DFT results

According to transition-state theory on rev-vdW-DF2//r2SCAN+rVV10, MoCl5 adsorbed on a full inhibitor layer of (dimethylamino)trimethylsilane (bound by SiMe3(NMe2) + H* → SiC3H9* + C2H7N; 0.7 per nm²) on methylated amorphous SiO2 with 2.8 Si-CH3/nm² and 1.4 OH/nm² (model of SiOCH) (supercell area 1.45 nm², p_gas = 10 Pa) (remark: not checked against measurements; one patch of a glass that a learned potential made; the slab may have a lower form; with estimated vibrations) has a log10 θ_eq of the intact molecule at 400 °C, neglecting reactions of -10.0.

At the transition-state theory on rev-vdW-DF2//r2SCAN+rVV10 level, HfCl4 adsorbed on pristine Cu(111) (supercell area 0.88 nm², p_gas = 10 Pa) (remark: this method missed its lab check on desorption) shows a log10 θ_eq of the intact molecule at 250 °C, neglecting reactions of -6.5.

According to transition-state theory on rev-vdW-DF2//r2SCAN+rVV10, MoO2Cl2 adsorbed on a full inhibitor layer of butanethiol (bound by BuSH + OH* → C4H9S* + H2O; 2.7 per nm²) on amorphous TiO2 with 4.1 OH per nm² (1.46 nm² cell, gas at 10 Pa) (remark: not checked against measurements; one patch of a glass that a learned potential made; with estimated vibrations) has a log10 θ_eq of the intact molecule at 400 °C, neglecting reactions of -5.5.

At the transition-state theory on optB88-vdW//r2SCAN+rVV10 level, RuO4 adsorbed on NiSi(010) without adsorbates, in the Pnma convention that takes b as the shortest axis (supercell area 1.13 nm², p_gas = 10 Pa) (remark: not checked against measurements; the adsorbed molecule has a nearly broken bond; the slab has a lower form) shows a log10 θ_eq of the intact molecule at 250 °C, neglecting reactions of 0.0.

According to transition-state theory on r2SCAN+rVV10, HfCl4 adsorbed on a full inhibitor layer of 3-hexyne (bound by hexyne → C6H9* + ½ H2; 3.2 per nm²) on pristine Ru(0001) (supercell area 1.57 nm², p_gas = 10 Pa) (remark: not checked against measurements; with estimated vibrations) has a log10 θ_eq of the intact molecule at 250 °C, neglecting reactions of -8.8.

At the transition-state theory on r2SCAN+rVV10 level, tetrakis(dimethylamido)molybdenum adsorbed on a full inhibitor layer of bis(dimethylamino)dimethylsilane (bound by SiMe2(NMe2)2 → SiC4H12N* + C2H6N*; 1.3 per nm²) on bare W(110) (1.48 nm² cell, gas at 10 Pa) (remark: not checked against measurements; with estimated vibrations) shows a log10 θ_eq of the intact molecule at 250 °C, neglecting reactions of -9.2.

At the transition-state theory on optB88-vdW//r2SCAN+rVV10 level, tetrakis(dimethylamido)hafnium adsorbed on a full inhibitor layer of (dimethylamino)trimethylsilane (bound by SiMe3(NMe2) → SiC5H14N* + ½ H2; 2.0 per nm²), less one molecule per cell, on pristine Mo(110) (supercell area 1.54 nm², p_gas = 10 Pa) (remark: not checked against measurements; with estimated vibrations) shows a log10 θ_eq of the intact molecule at 250 °C, neglecting reactions of 0.0.

According to transition-state theory on optB88-vdW//r2SCAN+rVV10, TiCl4 adsorbed on a full inhibitor layer of butanethiol (bound by BuSH → C4H9S* + ½ H2; 5.6 per nm²), less one molecule per cell, on bare TiN(100) surface (supercell area 1.78 nm², p_gas = 10 Pa) (remark: not checked against measurements; its electronic state is in doubt; the reference layer relaxed to a lower form; with estimated vibrations) has a log10 θ_eq of the intact molecule at 250 °C, neglecting reactions of -7.5.

At the transition-state theory on rev-vdW-DF2//r2SCAN+rVV10 level, H2 adsorbed on a full inhibitor layer of (dimethylamino)trimethylsilane (bound by SiMe3(NMe2) + H* → SiC3H9* + C2H7N; 2.7 per nm²) on Mo native oxide, modeled as a-MoO3 with 4.1 OH/nm² (supercell area 1.46 nm², p_gas = 10 Pa) (remark: r2SCAN+rVV10 missed its lab check on layers' densities and losses; one patch of a glass that a learned potential made) shows a log10 θ_eq of the intact molecule at 250 °C, neglecting reactions of -9.6.

At the transition-state theory on optB88-vdW//r2SCAN+rVV10 level, tetrakis(dimethylamido)hafnium adsorbed on a full inhibitor layer of trimethoxy(propyl)silane (bound by Si(nPr)(OMe)3 + H* → SiC5H13O2* + CH4O; 1.6 per nm²) on amorphous Ta2O5 with 4.7 OH/nm² (supercell area 1.27 nm², p_gas = 10 Pa) (remark: not checked against measurements; one patch of a glass that a learned potential made; the slab has a lower form; with estimated vibrations) shows a log10 θ_eq of the intact molecule at 250 °C, neglecting reactions of -4.6.

At the transition-state theory on HSE06-D3(BJ)//r2SCAN+rVV10 level, HfCl4 adsorbed on bare amorphous Al2O3 (1.11 nm² cell, gas at 10 Pa) (remark: not checked against measurements; one patch of a glass that a learned potential made) shows a log10 θ_eq of the intact molecule at 250 °C, neglecting reactions of 0.0.

At the transition-state theory on rev-vdW-DF2//r2SCAN+rVV10 level, HfCl4 adsorbed on a full inhibitor layer of acetic acid (bound by AcOH → C2H3O2* + ½ H2; 6.8 per nm²), less one molecule per cell, on pristine Co(0001) (supercell area 1.47 nm², p_gas = 10 Pa) (remark: not checked against measurements; the inhibitors move aside, over an unknown barrier; with estimated vibrations) shows a log10 θ_eq of the intact molecule at 250 °C, neglecting reactions of 0.0.

At the transition-state theory on HSE06-D3(BJ)//r2SCAN+rVV10 level, H2 adsorbed on a full inhibitor layer of acetylacetone (enol) (bound by Hacac + OH* → C5H7O2* + H2O; 3.0 per nm²) on hydroxylated m-ZrO2(-111) slab carrying 4.5 bridging OH per nm² (supercell area 1.33 nm², p_gas = 10 Pa) (remark: r2SCAN+rVV10 missed its lab check on layers' densities and losses) shows a log10 θ_eq of the intact molecule at 250 °C, neglecting reactions of -9.0.

According to transition-state theory on r2SCAN+rVV10, tetrakis(dimethylamido)hafnium adsorbed on a full inhibitor layer of butanoic acid (bound by nPrCOOH + NH2* → C4H7O2* + NH3; 4.3 per nm²) on amorphous Si3N4 with 4.3 NH2 and 4.3 NH per nm² (1.16 nm² cell, gas at 10 Pa) (remark: not checked against measurements; one patch of a glass that a learned potential made; the slab has a lower form; with estimated vibrations) has a log10 θ_eq of the intact molecule at 250 °C, neglecting reactions of -9.0.

According to transition-state theory on r2SCAN+rVV10, H2 adsorbed on Cu2O(100) with 5.6 bridging OH per nm² (a model of copper's native oxide), carrying the product of O-H* + Ru(PhEt)(Et-chd) → O-Ru(PhEt)(Et-chd·H)* (1.43 nm² cell, gas at 10 Pa) (remark: not checked against measurements) has a log10 θ_eq of the intact molecule at 250 °C, neglecting reactions of -7.0.

According to transition-state theory on rev-vdW-DF2//r2SCAN+rVV10, tetrakis(dimethylamido)hafnium adsorbed on a full inhibitor layer of pyrrole (bound by pyrrole + OH* → C4H4N* + H2O; 3.3 per nm²), less one molecule per cell, on amorphous HfO2 with 6.7 OH/nm² (supercell area 1.19 nm², p_gas = 10 Pa) (remark: not checked against measurements; one patch of a glass that a learned potential made; with estimated vibrations) has a log10 θ_eq of the intact molecule at 250 °C, neglecting reactions of -7.3.

At the transition-state theory on optB88-vdW//r2SCAN+rVV10 level, butanethiol adsorbed on Si0.5Ge0.5(100), with OH on each dimer's Si and H on its Ge, on alternate sides of the row (1.22 nm² cell, gas at 10 Pa) (remark: not checked against measurements; one random arrangement of the alloy) shows a log10 θ_eq of the intact molecule at 250 °C, neglecting reactions of -6.5.

At the transition-state theory on optB88-vdW//r2SCAN+rVV10 level, dicarbonyl(methylcyclopentadienyl)(nitrosyl)molybdenum adsorbed on pristine Pt(111) (supercell area 1.07 nm², p_gas = 10 Pa) (remark: not checked against measurements; its electronic state is in doubt) shows a log10 θ_eq of the intact molecule at 250 °C, neglecting reactions of 0.0.

At the transition-state theory on r2SCAN+rVV10 level, tetrakis(dimethylamido)hafnium adsorbed on a full inhibitor layer of butanethiol (bound by BuSH + OH* → C4H9S* + H2O; 5.7 per nm²) on wurtzite CoO(0001) with 5.7 bridging OH per nm² (a model of native cobalt oxide) (supercell area 1.40 nm², p_gas = 10 Pa) (remark: not checked against measurements; with estimated vibrations) shows a log10 θ_eq of the intact molecule at 250 °C, neglecting reactions of -10.7.

At the transition-state theory on rev-vdW-DF2//r2SCAN+rVV10 level, bis(ethylcyclopentadienyl)ruthenium adsorbed on a full inhibitor layer of aniline (bound by aniline → C6H6N* + ½ H2; 3.4 per nm²), less one molecule per cell, on bare WC(0001), ending in W (supercell area 0.88 nm², p_gas = 10 Pa) (remark: not checked against measurements; crowded by its periodic images; with estimated vibrations) shows a log10 θ_eq of the intact molecule at 250 °C, neglecting reactions of -3.5.

At the transition-state theory on rev-vdW-DF2//r2SCAN+rVV10 level, bis(cyclopentadienyl)ruthenium adsorbed on H-passivated Si(100)-2×1 with each dimer atom bonded to one H (supercell area 1.18 nm², p_gas = 10 Pa) (remark: not checked against measurements) shows a log10 θ_eq of the intact molecule at 250 °C, neglecting reactions of -8.0.

According to transition-state theory on rev-vdW-DF2//r2SCAN+rVV10, tetrakis(dimethylamido)hafnium adsorbed on a full inhibitor layer of (dimethylamino)trimethylsilane (bound by SiMe3(NMe2) + H* → SiC3H9* + C2H7N; 2.5 per nm²) on disordered RuO2/Ru(0001) with 3.8 OH nm⁻², a stand-in for ruthenium's native oxide (supercell area 1.57 nm², p_gas = 10 Pa) (remark: not checked against measurements; its electronic state is in doubt; one patch of a glass that a learned potential made; with estimated vibrations) has a log10 θ_eq of the intact molecule at 250 °C, neglecting reactions of -10.2.

At the transition-state theory on rev-vdW-DF2//r2SCAN+rVV10 level, MoO2Cl2 adsorbed on a full inhibitor layer of 3-hexyne (bound by hexyne → C6H9* + H*; 2.6 per nm²) on bare C54-TiSi2(001) slab (supercell area 1.57 nm², p_gas = 10 Pa) (remark: not checked against measurements; the slab has a lower form; with estimated vibrations) shows a log10 θ_eq of the intact molecule at 400 °C, neglecting reactions of 0.0.